Simulation summary

ordered NbS0.5Se0.5Te (P3m1, #156), P3m1 chemical order, 10% hetero-pairs by optB88-vdW -> DOS within ~0.4 eV of E_F 0.710 states/eV per atom
Co1 Ga3 Ni2 (P4/mmm, #123) by r²SCAN -> atomic volume 11.8 Å3/atom
Rb2HgF6 (Fm-3m), +1.6% uniaxial strain along [001], other dimensions held by r²SCAN -> calculated VBM–CBM gap 0.00 eV
La3MnSb5 (P63/mcm), on the lattice of La3TiSb5 by GGA-PBEsol -> calculated VBM–CBM gap 0.00 eV
ordered PbCd3Se3.5S0.5 (Cm, #8), keeping the Pb2Sn6Se7S lattice by HSE -> mean nearest-neighbor separation 2.658 Å, average distance from the Cd site to the atoms in its nearest-neighbour shell 2.834 Å
Hf4 Li1 Ru5 (P4/mmm, #123) by vdW-DF3-opt1 -> atomic volume 15.8 Å3/atom
Ga1 Mn1 Ni1 (P6_3/mmc, #194) by r²SCAN-L -> DOS within ~0.2 eV of E_F 0.574 states/eV per atom, spin polarisation near the Fermi level -34.94 %, maximum local spin moment 3.168 μB
Hf2PtGe (P21/m), on the lattice of Hf2CoGe by HSE -> calculated VBM–CBM gap 0.00 eV
Ag1 Al1 In1 Li1 S4 (I-4, #82), sheared by +2.25% between the [001] and [100] axes by HSE -> mean nearest-neighbor separation 2.346 Å, shortest Li nearest-neighbour distance 2.431 Å, longest Li bond length in the first coordination shell 2.451 Å
Be1 Ge2 Hg1 N4 (C222, #21) by r²SCAN -> atomic volume 16.1 Å3/atom
Se1 Te1 (P1, #1) by r²SCAN+D3(BJ) -> calculated min. direct gap 0.711 eV; vs experiment: Se0.5Te0.5 (alloy, P3121): optical gap 0.75 eV (approximate, nominal composition, optical absorption)
Sc2Pt6B (Fm-3m) by DFT-LDA -> c11 283.1 GPa, c12 213.2 GPa, c44 -86.64 GPa
LiSc2NbO6 (P21/c) by HSE -> atomic volume 11.0 Å3/atom
O6 Pb2 Sn1 Zr1 (Pmm2, #25) by MS1 -> calculated VBM–CBM gap 2.99 eV
CS2 (Cmce) by rVV10 -> atomic volume 24.5 Å3/atom
Pb1 Rb2 Te2 (Ibam, #72) by AM05 (remark: doubtful: it includes the strain energy of another functional's geometry) -> ΔE_f -0.80 eV/atom
Sc4PAsBi2 (Imma), C2/m order with 62% unlike pairs by r²SCAN -> ΔE_f -1.18 eV/atom
Gd1 K1 Te2 (R-3m, #166) by ωB97X -> calculated VBM–CBM gap 5.91 eV
Cd1 Sc2 Zr1 (P4/mmm, #123), biaxially strained by +2.25% in the (001) plane, cell otherwise fixed by GGA-PBEsol -> DOS within ~0.2 eV of E_F 1.055 states/eV per atom, mean magnitude of the group velocity on the Fermi surface 2.308 10⁵ m/s, ΔE vs. the undeformed cell 9.803 meV atom⁻¹, average in-plane normal stress (+ tensile, − compressive) 3.298 GPa
Ge1 N1 Y3 (Pm-3m, #221) by DFT-LDA -> DOS within ~0.2 eV of E_F 0.556 states/eV per atom
Cs1 Hg2 Te4 Tl1 (I222, #23) by PBEsol+D3(BJ) (remark: doubtful: it relaxed to a cell whose proportions differ from the given one's by over 8%) -> harmonic average of the effective mass of holes over crystal directions 0.725 m0
C3 Sc1 Tl3 (P6_3/mmc, #194) by PET-OMat-S (machine-learned potential) (remark: without LO-TO splitting) -> highest-frequency Γ mode without LO–TO splitting 511 1/cm
B1 In1 N2 (P-3m1, #164) by r²SCAN (remark: doubtful: it relaxed to a cell whose proportions differ from the given one's by over 8%; without LO-TO splitting) -> highest-frequency Γ mode without LO–TO splitting 1606 1/cm
Fe3Co3Pd2 (P4mm), at 12 GPa by EAM (force field) -> atomic volume 11.5 Å3/atom